First-principles data

LAK on r2SCAN geometries run on amorphous InGaZnO4 with a low mass density of 5.24 g cm⁻³, O atom (bonded to 2 Ga and 1 Zn; to 2 Ga and 2 Zn without the defect; 2.90 Å from the defect) at an O vacancy (charge +2; the missing O was bonded to 2 Ga and 1 Zn; nearest metals Ga at 2.3 Å, Ga at 2.8 Å, Zn at 3.4 Å and In at 4.0 Å) (remark: such values missed their lab check; a learned potential made the glass) finished: C_Q(¹⁷O) = -4.36 MHz
r²SCAN run on a-InGaZnO (In:Ga:Zn = 1:3:2), O atom (bonded to 2 Ga and 2 Zn at 1.84 to 2.16 Å), non-defective cell, melt-quench realization 4 (remark: such values missed their lab check; a learned potential made the glass; the sign means little, as η is near 1) finished: C_Q(¹⁷O) = -2.87 MHz, EFG asymmetry parameter η = 0.97
HSE06 on r2SCAN geometries run on Ga2O3 in the amorphous phase, O atom (bonded to 4 Ga; 2.24 Å from the defect) at an O vacancy holding one H (charge +1; as H on metal; the missing O was bonded to 3 Ga; nearest metals Ga at 1.8 Å, Ga at 1.9 Å, Ga at 2.4 Å, Ga at 3.3 Å and Ga at 3.6 Å) (remark: such values missed their lab check; a learned potential made the glass) finished: C_Q(¹⁷O) = 2.62 MHz
HSE06 on r2SCAN geometries run on amorphous In-Ga-Zn oxide (In:Ga:Zn = 4:2:3), O atom (bonded to 2 In and 1 Zn; 3.88 Å from the defect) at an O vacancy holding one H (charge -1; as H on metal; the missing O was bonded to 1 In, 1 Ga and 2 Zn; nearest metals Ga at 1.7 Å, Zn at 2.1 Å, In at 2.5 Å, Zn at 2.9 Å and Zn at 3.5 Å) (remark: such values missed their lab check; a learned potential made the glass; it may ionize in a larger cell; metals trap two of the electrons, and in HSE06 such forms are almost never as stable as charge +1) finished: C_Q(¹⁷O) = 5.27 MHz
LAK on r2SCAN geometries run on a-InGaZnO (In:Ga:Zn = 1:2:1), O atom (bonded to 1 In, 1 Ga and 2 Zn at 1.86 to 2.49 Å), non-defective cell, melt-quench realization 1 (remark: such values missed their lab check; a learned potential made the glass) finished: C_Q(¹⁷O) = -3.93 MHz
r2SCAN with semicore states run on amorphous In-Ga-Zn oxide (In:Ga:Zn = 3:1:1), O atom (bonded to 2 In and 1 Ga at 1.84 to 2.15 Å) (the lower in coupling of 2 such), defect-free, quenched sample 2 (remark: such values missed their lab check; a learned potential made the glass) finished: C_Q(¹⁷O) = -3.49 MHz
LAK on r2SCAN geometries run on amorphous indium-gallium oxide (1:2 In:Ga), O atom (bonded to 3 Ga; 3.92 Å from the defect) at interstitial H (charge +1; as a hydroxyl; nearest metals Ga at 2.4 Å, Ga at 2.5 Å, In at 2.6 Å, In at 2.9 Å and In at 3.1 Å) (remark: such values missed their lab check; a learned potential made the glass) finished: C_Q(¹⁷O) = 4.17 MHz
HSE06 on r2SCAN geometries run on a-InGaZnO (In:Ga:Zn = 3:1:2), O atom (bonded to 1 In, 1 Ga and 1 Zn; to 2 In, 1 Ga and 1 Zn without the defect; 2.59 Å from the defect) at an O vacancy (charge +2; the missing O was bonded to 1 In, 2 Ga and 1 Zn; nearest metals Zn at 2.0 Å, In at 2.1 Å, Ga at 2.2 Å, Ga at 2.3 Å and In at 3.7 Å) (remark: such values missed their lab check; a learned potential made the glass; includes a lasting rearrangement of the glass) finished: C_Q(¹⁷O) = -2.84 MHz
HSE06 on r2SCAN geometries run on a-InGaZnO (In:Ga:Zn = 1:3:6), O atom (bonded to 2 Ga and 2 Zn; to 2 Ga and 1 Zn without the defect; 2.48 Å from the defect) at interstitial H (charge -1; as H on metal; nearest metals Ga at 1.7 Å, Zn at 1.8 Å, Ga at 2.2 Å, Ga at 2.6 Å and In at 3.5 Å) (remark: such values missed their lab check; a learned potential made the glass; usually not the lowest form at this charge) finished: C_Q(¹⁷O) = 2.93 MHz
r²SCAN run on amorphous In2O3, O atom (bonded to 3 In at 2.07 to 2.16 Å), defect-free, quenched sample 2 (remark: such values missed their lab check; a learned potential made the glass) finished: C_Q(¹⁷O) = 3.86 MHz, EFG asymmetry parameter η = 0.60
LAK on r2SCAN geometries run on amorphous indium-gallium oxide (1:1 In:Ga), O atom (bonded to 2 In and 1 Ga; to 3 In and 1 Ga without the defect; 2.87 Å from the defect) at an O vacancy holding one H (charge -1; as H on metal; the missing O was bonded to 1 In and 2 Ga; nearest metals In at 1.5 Å, Ga at 1.7 Å, Ga at 2.7 Å, Ga at 3.5 Å and In at 3.7 Å) (remark: such values missed their lab check; a learned potential made the glass; metals trap two of the electrons, and in HSE06 such forms are almost never as stable as charge +1) finished: C_Q(¹⁷O) = 3.92 MHz
LAK on r2SCAN geometries run on amorphous In-Ga-Zn oxide (In:Ga:Zn = 1:1:4), O atom (bonded to 2 In and 2 Zn at 1.97 to 2.19 Å), defect-free, quenched sample 2 (remark: such values missed their lab check; a learned potential made the glass) finished: C_Q(¹⁷O) = 1.69 MHz
r²SCAN run on a-InGaZnO (In:Ga:Zn = 2:1:1), O atom (bonded to 2 In and 2 Zn; 2.44 Å from the defect) at an O vacancy holding two H (charge 0; as two H on metals; the missing O was bonded to 1 In, 1 Ga and 2 Zn; nearest metals In at 1.9 Å, Ga at 2.0 Å, Zn at 2.1 Å, Zn at 2.2 Å and Zn at 3.6 Å) (remark: such values missed their lab check; a learned potential made the glass) finished: C_Q(¹⁷O) = -1.69 MHz, EFG asymmetry parameter η = 0.88
r²SCAN run on amorphous gallium-zinc oxide (1:1 Ga:Zn), O atom (bonded to 1 Ga and 3 Zn at 1.84 to 2.21 Å), non-defective cell, melt-quench realization 1 (remark: such values missed their lab check; a learned potential made the glass) finished: C_Q(¹⁷O) = -2.12 MHz, EFG asymmetry parameter η = 0.37
LAK on r2SCAN geometries run on amorphous In-Ga oxide (In:Ga = 3:1), O atom (bonded to 3 In and 1 Ga; 2.70 Å from the defect) at interstitial H (charge -1; as H on metal; nearest metals In at 1.9 Å, In at 2.0 Å, Ga at 3.0 Å, In at 3.1 Å and In at 3.4 Å) (remark: such values missed their lab check; a learned potential made the glass; usually not the lowest form at this charge; includes a lasting rearrangement of the glass) finished: C_Q(¹⁷O) = -2.31 MHz
HSE06 on r2SCAN geometries run on amorphous In-Ga-Zn oxide (In:Ga:Zn = 5:1:6), O atom (bonded to 2 In and 2 Zn; 2.73 Å from the defect) at an O vacancy holding one H (charge -1; as H on metal; the missing O was bonded to 2 In and 2 Zn; nearest metals Zn at 1.8 Å, In at 2.0 Å, Zn at 2.3 Å, In at 2.7 Å and In at 3.7 Å) (remark: such values missed their lab check; a learned potential made the glass; it may ionize in a larger cell; metals trap two of the electrons, and in HSE06 such forms are almost never as stable as charge +1) finished: C_Q(¹⁷O) = -1.96 MHz
r²SCAN run on amorphous gallium-zinc oxide (1:2 Ga:Zn), O atom (bonded to 1 Ga and 2 Zn; to 1 Ga and 3 Zn without the defect; 3.39 Å from the defect) at an O vacancy holding one H (charge -1; as H on metal; the missing O was bonded to 1 Ga and 3 Zn; nearest metals Zn at 1.5 Å, Zn at 1.6 Å, Zn at 1.8 Å, Zn at 2.0 Å and Zn at 3.3 Å) (remark: such values missed their lab check; a learned potential made the glass; metals trap two of the electrons, and in HSE06 such forms are almost never as stable as charge +1) finished: C_Q(¹⁷O) = 4.88 MHz, EFG asymmetry parameter η = 0.17
r²SCAN run on a-InGaZnO (In:Ga:Zn = 2:2:1), O atom (bonded to 2 In, 1 Ga and 1 Zn; to 1 In, 1 Ga and 1 Zn without the defect; 3.24 Å from the defect) at interstitial H (charge -1; as a hydroxyl; nearest metals Ga at 2.4 Å, In at 2.6 Å, In at 2.7 Å, In at 3.2 Å and In at 3.2 Å) (remark: such values missed their lab check; a learned potential made the glass; metals trap two of the electrons, and in HSE06 such forms are almost never as stable as charge +1; includes a lasting rearrangement of the glass) finished: C_Q(¹⁷O) = 2.80 MHz, EFG asymmetry parameter η = 0.50
HSE06 on r2SCAN geometries run on amorphous In-Ga-Zn oxide (In:Ga:Zn = 2:1:2), O atom (bonded to 1 Ga and 3 Zn; 2.99 Å from the defect) at an O vacancy holding one H (charge -1; as H on metal; the missing O was bonded to 1 In, 1 Ga and 2 Zn; nearest metals Ga at 1.5 Å, In at 1.9 Å, Zn at 2.2 Å, In at 3.0 Å and In at 3.6 Å) (remark: such values missed their lab check; a learned potential made the glass; metals trap two of the electrons, and in HSE06 such forms are almost never as stable as charge +1) finished: C_Q(¹⁷O) = -4.02 MHz
HSE06 on r2SCAN geometries run on amorphous gallium-zinc oxide (2:1 Ga:Zn), O atom (bonded to 2 Ga and 1 Zn at 1.82 to 2.06 Å), non-defective cell, melt-quench realization 2 (remark: such values missed their lab check; a learned potential made the glass) finished: C_Q(¹⁷O) = 5.56 MHz
LAK on r2SCAN geometries run on amorphous In-Zn oxide (In:Zn = 5:1), O atom (bonded to 2 In and 2 Zn; 3.70 Å from the defect) at interstitial H (charge +1; as a hydroxyl; nearest metals In at 2.4 Å, Zn at 2.5 Å, In at 2.6 Å, Zn at 2.9 Å and In at 3.2 Å) (remark: such values missed their lab check; a learned potential made the glass) finished: C_Q(¹⁷O) = 3.04 MHz
LAK on r2SCAN geometries run on a-InGaZnO (In:Ga:Zn = 1:4:1), O atom (bonded to 1 In and 2 Ga at 1.83 to 2.25 Å), non-defective cell, melt-quench realization 1 (remark: such values missed their lab check; a learned potential made the glass) finished: C_Q(¹⁷O) = 4.86 MHz